Simulation summary

At the hybrid DFT (HSE06) level, Ni on Zr's site in monoclinic ZrO2 (P21/c) (net spin 2 μB at charge 0 and 1 μB at charge -1) (remark: the same atoms are lower as another defect; such values missed their lab check) shows an effective phonon frequency ħΩ for charge state 0 in the 0/-1 configuration coordinate diagram of 34 meV, a Franck–Condon shift dFC in charge state -1, from the geometry of charge state 0 of 1.34 eV, a S (q = -1, from the q = 0 geometry) of 31, an effective phonon frequency ħΩ for charge state -1 in the 0/-1 configuration coordinate diagram of 38 meV and a PL FWHM (0 K, electron capture, initial charge 0) of 0.56 eV. According to harmonic transition-state theory on r2SCAN+rVV10//rev-vdW-DF2, the reaction Rh(EtCp)(cod)* → Rh(cyclo[C(CHCH3)CHCHCHCH])(cod)* + H* on Rh(211) (cod: 1,5-cyclooctadiene) (remark: the same calculation in rev-vdW-DF2 missed its lab check on barriers; a bond is so stretched that an adsorbate may be little more than its pieces; an adsorbate's ring lies on the surface, and has nearly left its metal; the slab's lower magnetic state isn't used) has a log10 of the backward rate constant in site⁻¹ s⁻¹ at 300 °C and unit coverages of -3.3. According to PBEsol molecular dynamics, one impact of a neutral 25 eV Ar atom on Si(111), with one H on each top Si atom, after 5.2 exchanges per nm² of H for Cl (incident along the normal, on a line that passes 1.16 Å from Cl 2.0 Å above the top and 1.16 Å from Si 0.1 Å below the top, slab at 0 K) (remark: not checked against measurements; one trajectory, not a mean) has a largest depth attained by Ar along the inward normal from the uppermost host atom (negative above it) of -0.84 Å and an E_recoil,max (slab atoms) of 8.13 eV. At the PBEsol on HSE06 geometries level, the N–N complex (N_O–N_O) in argutite (germanium dioxide) (charge 0, spin 1, about C2h symmetry, nucleus: Ge with 5 O at 1.88 to 1.89 Å and 1 N at 1.94 Å, 1.94 Å from the atom with the most spin, mean of 2 alike) shows a CQ(⁷³Ge) of -15.0 MHz and a local spin population from Voronoi analysis of -0.006 electrons. According to PBEsol ΔSCF on r2SCAN geometries, C on N's site next to C on N's site in wurtzite AlN (P63mc) (charge 0, atom: C with 4 Al at 1.94 to 2.13 Å, part of the defect) (remark: such values missed their lab check; less sure, as charge may have moved towards the hole) has a C 1s BE shift referenced to the carbon-on-nitrogen defect with charge -1 of 2.18 eV. At the optB88-vdW//rev-vdW-DF2 level, the elementary step Ni(CH3C(CH2)CH3)_ad → Ni_ad + CH3C(CH2)CH3_ad on aluminum-terminated NiAl(100) (remark: this method puts whole depositions too far uphill) shows a ΔEr (each adsorbed species calculated separately) of -0.12 eV. According to optB88-vdW//rev-vdW-DF2, the reaction Ni(Me-amd)2(g) → Ni(s) + 1/2 C2H4(g) + 4 HCN(g) + 3 CH4(g) (Me-amd: N,N'-dimethylacetamidinate) (remark: this method missed its lab check, putting depositions too far uphill) has a ΔE_elec of reaction of 3.34 eV, a ΔG_rxn (200 °C, each gas at 1 bar) of -1.83 eV, a ΔG_rxn (300 °C, each gas at 1 bar) of -2.78 eV and a ΔG_rxn (400 °C, each gas at 1 bar) of -3.72 eV. At the PBE0-D3(BJ)/SMD//B3LYP-D4 with no outer waters and a literature proton hydration energy level, the loss of H⁺ from [Ce(C2H7O7P2)(H2O)6]²⁺ to form [Ce(C2H6O7P2)(H2O)6]⁺ in aqueous solution (ligand, in any protonation state: 1-hydroxyethane-1,1-diphosphonate) (remark: the same calculation in ωB97M-V/SMD missed its lab check; the method's mean absolute error on like measurements is 4.1 log units) shows an acid ionization constant (pK_a) at 25 °C of 1.1. At the DFT (r2SCAN) level, Si on La's site next to Y on La's site in hexagonal La2O3 (P-3m1) (charge +1, C1 but nearly Cs symmetry, local vibrational mode: the highest of 4, mainly a stretch of O-Si) (remark: its lab check passed, but had no case like this) shows a change in harmonic wavenumber when the defect's silicon-28 atom is replaced by silicon-30 of -13.7 cm^-1 and a ¹⁶O → ¹⁸O isotope shift of the harmonic frequency for an O atom 1.64 Å from the defect Si atom of -18.0 cm^-1. At the RPBE on rescaled rev-vdW-DF2 geometries level, Ru-for-Ti substitution at one site 2.2 Å below the TiN(100) surface (remark: the same calculation in rev-vdW-DF2 missed its lab check on pure metals) shows an E_sub (Ru replacing Ti, solid Ru and Ti as references) of 4.60 eV and an E_segr from a like site at 4.2 Å depth to this site (negative if exothermic) of -0.49 eV. According to DFT (r2SCAN), an O atom (bonded to 3 Ga; 3.05 Å from the defect) at interstitial H (charge +1; as a hydroxyl; nearest metals Ga at 2.3 Å, Ga at 2.3 Å, Ga at 2.5 Å, Ga at 3.3 Å and Ga at 3.3 Å) in amorphous Ga-Zn oxide (Ga:Zn = 5:1) (remark: not checked against measurements; a learned potential made the glass; without the cell's charged background, about 0.2 eV higher per unit of positive charge; with the core hole its sign may differ) has an initial-state chemical shift of the O 1s binding energy from its mean in the defect-free film of 0.43 eV and a change in the atom's initial-state O 1s binding energy on introducing the defect of -0.06 eV. According to rev-vdW-DF2, an adatom of Nb on free-standing monolayer 2H-MoS2 (remark: the same atoms are lower as another defect; such values missed their lab check) has a (1+/0) donor level above the valence band of 0.72 eV, a (1+/0) donor level below the conduction band of 1.01 eV, a defect level ε(+1/0) with respect to the vacuum level of -5.44 eV, a (0/1−) acceptor level above the valence band of 1.93 eV, a (0/1−) acceptor level below the conduction band of -0.20 eV and a defect level ε(0/-1) with respect to the vacuum level of -4.23 eV.